Simulation summary

According to TASK on r2SCAN geometries, P63mc 4H-SiC with 6.25% Te occupancy of the C sublattice (3.0×10²¹ cm⁻³) (periodic supercell, dopant charge state q = 0, h site next to 4 Si, undoped r2SCAN cell parameters, site point group 3m, SOC not included) (remark: not checked against measurements; another form is close in energy, and other methods may prefer it; the valence band edge is ill-defined) has a doping-induced shift of the lowest sublevel of the split valence band edge of -0.439 eV, a Bloch spectral weight of the lowest level of the split VBM of 57 %, a shift of the second-lowest VBM sublevel (doped − undoped) of 1.133 eV and a Bloch spectral weight of the second level of the split VBM in order of increasing energy of 35 %.
At the r2SCAN level, P63mc 4H-SiC with 2.08% Ga occupancy of the C sublattice (1.0×10²¹ cm⁻³) (periodic supercell, dopant charge state q = 0, h site next to 4 Si, undoped r2SCAN cell parameters, site point group 3m, SOC not included) (remark: not checked against measurements; another form is close in energy, and other methods may prefer it; the valence band edge is ill-defined) shows an energy shift on doping of the lowest component of the split valence band maximum in the majority-spin channel of -0.216 eV, a spectral weight carried by the lowest level split from the top of the valence band, for majority spin of 67 %, a ΔE_VBM (doped − undoped, 2nd-lowest sublevel, maj. spin) of 0.775 eV and a majority-spin spectral weight of the second-lowest level of the split valence band edge of 28 %.
At the r2SCAN level, 3C-SiC:Ge (F-43m, [Ge] = 3.0×10²¹ cm⁻³, 6.25% of C sites) (periodic neutral impurities, r2SCAN lattice of the undoped host, spin-orbit coupling neglected) (remark: not checked against measurements) shows a doping-induced shift of the lowest sublevel of the split valence band edge of -0.674 eV, a Bloch spectral weight of the lowest level of the split VBM of 40 %, a shift of the second-lowest VBM sublevel (doped − undoped) of 0.661 eV and a Bloch spectral weight of the second level of the split VBM in order of increasing energy of 56 %.
At the LAK on r2SCAN geometries level, SiGe (F-43m) at a substitutional In doping level of 7.3×10²⁰ cm⁻³ (Si-site dopant fraction x = 3.12%) (ordered alloy, neutral dopants in a periodic supercell, undoped r2SCAN lattice parameters, without SOC) (remark: not checked against measurements) shows a doping-induced shift of the lowest sublevel of the split valence band edge of -0.728 eV, a Bloch spectral weight of the lowest level of the split VBM of 12 %, a shift of the second-lowest VBM sublevel (doped − undoped) of 0.190 eV and a Bloch spectral weight of the second level of the split VBM in order of increasing energy of 86 %.
According to HSE06 on r2SCAN geometries, crystalline SiGe (F-43m) containing 6.25 In_Ge impurities per hundred Ge sites (1.5×10²¹ cm⁻³) (ordered alloy, neutral dopants in a periodic supercell, undoped r2SCAN lattice parameters, without SOC) (remark: not checked against measurements) has a doping-induced shift of the lowest sublevel of the split valence band edge of -1.022 eV, a Bloch spectral weight of the lowest level of the split VBM of 9 %, a shift of the second-lowest VBM sublevel (doped − undoped) of 0.259 eV and a Bloch spectral weight of the second level of the split VBM in order of increasing energy of 89 %.
According to TASK on r2SCAN+rVV10 geometries, 2H-WSe2 (P63/mmc) with a substitutional N_Se density of 6.7×10²⁰ cm⁻³ (2.08% of the Se sublattice) (bulk layered compound, periodic impurities in the neutral charge state, lattice vectors from r2SCAN+rVV10 before doping, SOC off) (remark: not checked against measurements; its carriers are neither clearly free nor bound; the valence band edge is ill-defined) has a minority-spin VB edge shift (doped − undoped), lowest split level of -0.482 eV, a host VBM character of the lowest VBM-derived minority-spin level of 26 %, a doping-induced shift of the second-lowest level of the split valence band edge (minority spin) of 0.268 eV and a spectral weight of the next-to-lowest minority-spin level formed by the splitting of the top of the valence band of 70 %.
According to r2SCAN, P63mc 4H-SiC with 6.25% Al occupancy of the C sublattice (3.0×10²¹ cm⁻³) (periodic supercell, dopant charge state q = 0, h site next to 4 Si, undoped r2SCAN cell parameters, site point group 3m, SOC not included) (remark: not checked against measurements; another form is close in energy, and other methods may prefer it) has an energy shift on doping of the lowest component of the split valence band maximum in the majority-spin channel of -0.276 eV, a spectral weight carried by the lowest level split from the top of the valence band, for majority spin of 70 %, a ΔE_VBM (doped − undoped, 2nd-lowest sublevel, maj. spin) of 2.439 eV, a majority-spin spectral weight of the second-lowest level of the split valence band edge of 11 %, a shift on doping of the third-lowest level into which the valence band edge splits (majority spin) of 2.994 eV and a spectral weight of the third-lowest level into which the valence band edge splits (majority spin) of 8 %.
According to TASK on r2SCAN geometries, 7.6×10²⁰ cm⁻³ B-doped SiC (polytype 3C, F-43m, C-site dopant fraction 1.56%) (periodic neutral impurities, r2SCAN lattice of the undoped host, spin-orbit coupling neglected) (remark: not checked against measurements; its carriers are neither clearly free nor bound; the valence band edge is ill-defined) has a minority-spin VB edge shift (doped − undoped), lowest split level of -0.187 eV, a host VBM character of the lowest VBM-derived minority-spin level of 51 %, a doping-induced shift of the second-lowest level of the split valence band edge (minority spin) of 0.357 eV and a spectral weight of the next-to-lowest minority-spin level formed by the splitting of the top of the valence band of 48 %.
At the TASK on r2SCAN geometries level, beta-Ga2O3 (C2/m) containing 1.6×10²¹ iodine atoms per cubic centimeter in place of 2.78% of its oxygen atoms (periodic array of neutral dopants, site beside 3 Ga (1 of them tetrahedral), at the undoped r2SCAN lattice, no spin-orbit coupling) (remark: not checked against measurements; forms that distort the whole host were lower; the valence band edge is ill-defined) shows a doping-induced shift of the lowest sublevel of the split valence band edge of -0.157 eV, a Bloch spectral weight of the lowest level of the split VBM of 53 %, a shift of the second-lowest VBM sublevel (doped − undoped) of -0.047 eV, a Bloch spectral weight of the second level of the split VBM in order of increasing energy of 14 %, a shift on doping of the third-lowest level into which the valence band edge splits of 0.869 eV and a spectral weight of the third-lowest level into which the valence band edge splits of 17 %.
At the r2SCAN level, hexagonal ZnO (P63mc) with B substituting for 6.25% of the Zn atoms (2.6×10²¹ cm⁻³) (periodic neutral impurities, r2SCAN lattice of the undoped host, spin-orbit coupling neglected) (remark: not checked against measurements) shows a doping-induced shift of the lowest sublevel of the split valence band edge of -0.611 eV, a Bloch spectral weight of the lowest level of the split VBM of 8 %, a shift of the second-lowest VBM sublevel (doped − undoped) of -0.064 eV and a Bloch spectral weight of the second level of the split VBM in order of increasing energy of 70 %.
According to LAK on r2SCAN geometries, InP (F-43m) at a substitutional Si doping level of 6.1×10²⁰ cm⁻³ (P-site dopant fraction x = 3.12%) (neutral dopant repeated periodically, cell clamped at the dopant-free r2SCAN+rVV10 lattice, SO coupling ignored) (remark: not checked against measurements) has a doping-induced shift of the lowest sublevel of the split valence band edge of -0.486 eV, a Bloch spectral weight of the lowest level of the split VBM of 12 %, a shift of the second-lowest VBM sublevel (doped − undoped) of 0.153 eV and a Bloch spectral weight of the second level of the split VBM in order of increasing energy of 87 %.
At the TASK on r2SCAN geometries level, hexagonal ZnO (P63mc) with La substituting for 6.25% of the Zn atoms (2.6×10²¹ cm⁻³) (periodic neutral impurities, r2SCAN lattice of the undoped host, spin-orbit coupling neglected) (remark: not checked against measurements) shows a doping-induced shift of the lowest sublevel of the split valence band edge of -0.587 eV, a Bloch spectral weight of the lowest level of the split VBM of 9 %, a shift of the second-lowest VBM sublevel (doped − undoped) of 0.055 eV and a Bloch spectral weight of the second level of the split VBM in order of increasing energy of 73 %.